| Formula | Case | Theory | Remark | Result |
|---|---|---|---|---|
| amorphous SiO2 of low density | one CO2 molecule | rev-vdW-DF2 on r2SCAN+rVV10 geometries | not checked against measurements; the glass is a bond-switching model; in some cells what the saddle joins is unconfirmed, or a lower path may be missing, or the top is approximate, as no saddle converged, or one of the path's saddles is unconfirmed, so the barrier may be too low | median permeation activation energy E_P (5 cells, maximum along the most favorable pathway through the glass, measured from the free gas) -0.16 eV; median diffusion barrier over 5 cells (highest point on the lowest-barrier path through the glass, relative to the lowest-energy site) 0.22 eV |
| Si27C18O45H54 model of organosilicate glass (SiCOH) with a methyl-to-silicon ratio of 2:3 | one CO2 molecule, at one supercell's bottleneck, with a closest O–H contact of 2.27 Å and its centre 1.95 Å from the nearest atom of the empty host | r2SCAN+rVV10 | not checked against measurements; the glass is a bond-switching model | E_TS − E_gas for permeation (TS: highest point of the easiest path through the glass, gas: free-gas reference state) -0.10 eV; migration energy E_m (deepest site to the peak of the lowest-barrier path across the glass) 0.38 eV; ZPE correction to the permeation barrier 0.02 eV |